Computed values

Formula	Space group	Case	Functional	Remark	Result
6R-TaSe2	R3m	W substituting for Ta (site 1 of 2), 1 in 8	optB88-vdW	-	D(E) averaged from about 0.4 eV below to about 0.4 eV above E_F 0.606 states/eV per atom
MgCrO3	R-3	Ga substituting for Cr, 1 in 8	DFT-HSE06	-	D(E) averaged from about 0.4 eV below to about 0.4 eV above E_F 0.000 states/eV per atom; net magnetic moment of the simulation cell (spin only) 13 μ_B; largest local magnetic moment (spin contribution) 1.748 μ_B
MgPt6Bi	P4/mmm	Ag substituting for Pt (next to 4 Mg and 8 Pt), 1 in 24	DFT-HSE06	-	D(E) averaged from about 0.4 eV below to about 0.4 eV above E_F 0.339 states/eV per atom
GeSi3Sr2Zn4	P-4m2	Al_Si (4-fold site), 1 in 12	HSEsol	doubtful	D(E) averaged from about 0.4 eV below to about 0.4 eV above E_F 0.148 states/eV per atom
Bi3In3Ni4	Pm	Mn_Ni (site 3 of 4), 25% Mn	HSE12s	-	D(E) averaged from about 0.4 eV below to about 0.4 eV above E_F 0.366 states/eV per atom; spin polarization around the Fermi energy -2.30 %; net magnetic moment of the simulation cell (spin only) 6.188 μ_B; largest local magnetic moment (spin contribution) 4.543 μ_B
Ca2CoNi3As4	C222	Pd substituting for Ni (4-fold site), 1 in 9	DFT-PBEsol	-	D(E) averaged from about 0.4 eV below to about 0.4 eV above E_F 0.554 states/eV per atom; spin polarization around the Fermi energy -12.56 %; net magnetic moment of the simulation cell (spin only) 4.024 μ_B; largest local magnetic moment (spin contribution) 1.034 μ_B
MgRhRuZr	P4mm	Ru_Mg[0], 32-atom cell	DFT-PBEsol	-	D(E) averaged from about 0.4 eV below to about 0.4 eV above E_F 0.519 states/eV per atom
PtPd6Ag	Fm-3m	-	OFR2	-	D(E) averaged from about 0.4 eV below to about 0.4 eV above E_F 1.343 states/eV per atom
C2SeSnZr4	P-6m2	V_Zr[0] (site 2 of 2), 32-atom cell	DFT-PBEsol	doubtful	D(E) averaged from about 0.4 eV below to about 0.4 eV above E_F 0.287 states/eV per atom
Al10CoCuW4	Pmmm	-	AM05	-	D(E) averaged from about 0.4 eV below to about 0.4 eV above E_F 0.370 states/eV per atom; spin polarization around the Fermi energy -41.24 %; largest local magnetic moment (spin contribution) 1.397 μ_B
Ca3InNi8	R3m	Mn_Ni (site 3 of 4), 12.5% Mn	HISS	-	D(E) averaged from about 0.4 eV below to about 0.4 eV above E_F 0.253 states/eV per atom; spin polarization around the Fermi energy 12.05 %; net magnetic moment of the simulation cell (spin only) 8.279 μ_B; largest local magnetic moment (spin contribution) 4.144 μ_B
C3OSc8	R-3m	V_O[0], 48-atom cell	DFT-PBEsol	-	D(E) averaged from about 0.4 eV below to about 0.4 eV above E_F 0.767 states/eV per atom